r2SCAN, from the Fermi surface predicts that Lu2 Si3 Y3 (P6_3/mcm, #193) has an average Drude plasma frequency of 1.97 eV.